Simulation summary

Se3S5 (space group I4/mmm); DFT-PBEsol (remark: doubtful: it includes the strain energy of another functional's geometry); mixing energy relative to S and Se in the Cmmm structure: 13.56 meV/atom